Simulation summary

polar orthorhombic (Pca21) HfO2 with Mg on 6.25% of the cation sites and compensating vacancies on 3.12% of the O sites ((111) layer strained biaxially by -2%, random alloy modelled by a single Hf30Mg2O62 SQS, no domain walls, long axis as 1 and polarization direction as 3, fluorite taken as the nonpolar reference) was studied in LDA (remark: not checked against measurements), where its stiffness coefficient C44 equals 82 GPa, its stiffness coefficient C55 equals 90 GPa and its stiffness coefficient C66 equals 113 GPa. La–Si co-doped polar o-phase HfO2 (Pca2_1) with La on 12.5% and Si on 6.25% of cation sites, compensated by vacancies on 3.12% of O sites (zero stress, single Hf26La4Si2O62 SQS, single domain, axis 1 ∥ long axis, axis 3 ∥ P (fluorite reference)) was studied in r2SCAN (remark: not checked against measurements), where its stiffness coefficient C44 equals 47 GPa, its stiffness coefficient C55 equals 47 GPa and its stiffness coefficient C66 equals 86 GPa. Within r2SCAN, polar orthorhombic (Pca21) HfO2 with Sc on 12.5% of the cation sites and W on 6.25% of the cation sites (stress-free, one quasi-random Hf26Sc4W2O64 cell, single domain, axis 1 the long one and 3 along the polarization as counted from fluorite) (remark: not checked against measurements) is found to have a stiffness coefficient C44 of 90 GPa, a stiffness coefficient C55 of 77 GPa and a stiffness coefficient C66 of 119 GPa.